Simulation summary

1. unsupported (010) nanosheet comprising 6 cationic layers of orthorhombic Pca21-Hf0.5Zr0.5O2, polar axis c, Hf and Zr in alternate planes, with 2 × (O replaced by 2 F) on each face per 27 Å² cell: r2SCAN on r2SCAN+rVV10 geometries (remark: not checked against measurements) E(parent bulk) − E(monoclinic P21/c bulk) 54.6 meV per cation
2. unsupported (011) nanosheet comprising 5 cationic layers of orthorhombic Pbcn-ZrO2, indexed on a 5.0 × 5.6 × 5.2 Å cell, bare: HSE06 on r2SCAN+rVV10 geometries (remark: not checked against measurements) E(parent bulk) − E(monoclinic P21/c bulk) 112.1 meV per cation
3. a free-standing (110) film of 5 cation layers cut from cubic (Fm-3m) HfO2, bare, held to its symmetry: one-shot HSE06 on r2SCAN+rVV10 orbitals and geometries (remark: not checked against measurements) E(parent bulk) − E(monoclinic P21/c bulk) 238.1 meV per cation